First-principles data

[PBEsol] wurtzite-type Al0.83Sc0.17N containing O at 6.25% of anion sites and charge-balancing cation vacancies at 2.08% of cation sites, stress-free, Al39Sc8N45O3 SQS supercell, one configuration: ε_11^S (static, ⊥ c) = 8.92, static dielectric constant along c at fixed strain = 12.87